DFT results

compound, space group, system, method, result
YDy, P-6m2, "uniaxial strain ∥ [0001]: +2.4%, transverse dimensions constant", DFT-LDA, average nearest-neighbour interatomic distance 3.459 Å; minimum first-shell coordination distance d_min of Dy 3.459 Å; longest Dy–neighbour distance in the first coordination sphere 3.479 Å
SnZrBa2O6, Fm-3m, under +3.6% shear between [001] and [110], r2SCAN meta-GGA, average nearest-neighbour interatomic distance 2.240 Å; minimum first-shell coordination distance d_min of Ba 2.904 Å; longest Ba–neighbour distance in the first coordination sphere 2.988 Å
CrNiAs, P-62m, +4.5% shear strain between [11-20] and [1-100], GGA-PBEsol, average nearest-neighbour interatomic distance 2.362 Å; minimum first-shell coordination distance d_min of Ni 2.286 Å; longest Ni–neighbour distance in the first coordination sphere 2.858 Å
Al2Ba3Si2, Immm, "(010) plane strained biaxially by +3%, remaining dimensions unchanged", GGA-PBEsol, average nearest-neighbour interatomic distance 2.980 Å; minimum first-shell coordination distance d_min of Si 2.580 Å; longest Si–neighbour distance in the first coordination sphere 2.580 Å
Cu2O, Pn-3m, "+4.5% biaxial strain in the (001) plane, other dimensions held", GGA-PBE, average nearest-neighbour interatomic distance 1.922 Å; minimum first-shell coordination distance d_min of Cu 1.922 Å; longest Cu–neighbour distance in the first coordination sphere 1.922 Å
Ga2AgHf, P4/mmm, "(001) plane strained biaxially by +3%, remaining dimensions unchanged", r2SCAN meta-GGA, average nearest-neighbour interatomic distance 2.910 Å; minimum first-shell coordination distance d_min of Hf 2.910 Å; longest Hf–neighbour distance in the first coordination sphere 3.041 Å
HfGeSi, Fdd2, in the unit cell of TiGeSi, GGA-PBE, average nearest-neighbour interatomic distance 2.580 Å; mean distance between the hafnium site and the 10 closest atoms 2.748 Å
PdN6H12O4, C2/m, "+3.6% biaxial strain in the (001) plane, other dimensions held", r2SCAN+rVV10, average nearest-neighbour interatomic distance 1.120 Å; minimum first-shell coordination distance d_min of H 1.017 Å; longest H–neighbour distance in the first coordination sphere 1.019 Å
ZnSnMg6Se8, C2/m, "(001) plane strained biaxially by -3%, remaining dimensions unchanged", GGA-PBE, average nearest-neighbour interatomic distance 2.698 Å; minimum first-shell coordination distance d_min of Se 2.661 Å; longest Se–neighbour distance in the first coordination sphere 2.867 Å
TaZrHfSe6, -, "2D sheet, strained +0.75% along both in-plane axes", GGA-PBEsol, average nearest-neighbour interatomic distance 2.620 Å; vertical height h between the lowest and highest atoms 3.231 Å; minimum first-shell coordination distance d_min of Ta 2.582 Å; longest Ta–neighbour distance in the first coordination sphere 2.606 Å
In2NP, P3m1, on the lattice of In2NAs, GGA-PBEsol, average nearest-neighbour interatomic distance 2.300 Å; mean distance between the phosphorus site and the 4 closest atoms 2.529 Å
WTe2, -, sheet, GGA-PBEsol, average nearest-neighbour interatomic distance 2.713 Å; vertical height h between the lowest and highest atoms 3.626 Å; unit cell dimension a 3.496 Å; mean distance between the tungsten site and the 6 closest atoms 2.713 Å
InGa2AlSe6, R3, "+2.4% biaxial strain in the (0001) plane, other dimensions held", GGA-PBEsol, average nearest-neighbour interatomic distance 2.599 Å; minimum first-shell coordination distance d_min of Se 2.577 Å; longest Se–neighbour distance in the first coordination sphere 2.827 Å
Sn4AuGd2, P-4m2, in the unit cell of Gd2AuBi4, GGA-PBEsol, average nearest-neighbour interatomic distance 3.018 Å; mean distance between the Sn site and its first-shell neighbors 3.408 Å
Sn2Ge2SSe3, Pm, under +2.25% shear between [001] and [100], r2SCAN+rVV10, average nearest-neighbour interatomic distance 2.581 Å; minimum first-shell coordination distance d_min of Se 2.525 Å; longest Se–neighbour distance in the first coordination sphere 2.799 Å
CoWTa, P3m1, in the unit cell of TaWMo, GGA-PBE, average nearest-neighbour interatomic distance 2.661 Å; mean distance between the cobalt site and the 12 closest atoms 2.856 Å
ZnMnTe2, Cm, "(010) plane strained biaxially by +1.5%, remaining dimensions unchanged", GGA-PBE, average nearest-neighbour interatomic distance 2.704 Å; minimum first-shell coordination distance d_min of Zn 2.701 Å; longest Zn–neighbour distance in the first coordination sphere 2.713 Å
HfSi4C5, R3m, on the lattice of TiSi4C5, GGA-PBE, average nearest-neighbour interatomic distance 1.892 Å; mean distance between the hafnium site and the 4 closest atoms 2.086 Å
trigonal Se, -, "(0001) plane strained biaxially by +1%, remaining dimensions unchanged", r2SCAN+D3(BJ), average nearest-neighbour interatomic distance 2.382 Å; minimum first-shell coordination distance d_min of Se 2.382 Å; longest Se–neighbour distance in the first coordination sphere 2.382 Å
Sc2PCl2I, -, "2D sheet, strained -1.5% along both in-plane axes", GGA-PBEsol, average nearest-neighbour interatomic distance 2.567 Å; vertical height h between the lowest and highest atoms 8.788 Å; minimum first-shell coordination distance d_min of Cl 2.504 Å; longest Cl–neighbour distance in the first coordination sphere 2.509 Å
h-BN, P63/mmc, "+3% uniaxial strain along [11-20], other dimensions held", rev-vdW-DF2, average nearest-neighbour interatomic distance 1.457 Å; minimum first-shell coordination distance d_min of N 1.457 Å; longest N–neighbour distance in the first coordination sphere 1.478 Å
TiZrSi4, F222, under +3.38% shear between [010] and [100], GGA-PBE, average nearest-neighbour interatomic distance 2.605 Å; minimum first-shell coordination distance d_min of Zr 2.649 Å; longest Zr–neighbour distance in the first coordination sphere 2.893 Å
Ti3ZrSi4, Pm, under +0.75% shear between [001] and [010], GGA-PBE, average nearest-neighbour interatomic distance 2.515 Å; minimum first-shell coordination distance d_min of Zr 2.638 Å; longest Zr–neighbour distance in the first coordination sphere 2.873 Å
AsGaSe2Te, R3m, on the lattice of SbGaSe2Te, r2SCAN+D3(BJ), average nearest-neighbour interatomic distance 2.714 Å; mean distance between the arsenic site and the 6 closest atoms 2.763 Å